DFT results

Crystal; Symmetry; Case; Method; Result; experiment
AlGa5PAs2Sb3; Cm; -; PBEsol; energy of formation -0.20 eV per atom; -
1T-niobium(IV) telluride; -; 2D sheet, 1 layer; HISS; calculated band gap 0.00 eV; bulk NbTe2 (C2/m): band gap = 0 eV (a metal, no gap)